TASK run on an N vacancy near the interface of Si3N4 on the polar faces of Al0.25Ga0.75N, 3.9 Å into the Al0.25Ga0.75N from interface 1, the metal face, (0001), of Al0.25Ga0.75N against Si3N4, at a site bonded to 4 Ga (remark: one site in one model; shallow levels aren't counted) finished: stable defect charge at E_F − E_V = 0, with E_V that of Al0.25Ga0.75N = 3 e, stable charge state at the CBM of Al0.25Ga0.75N = -1 e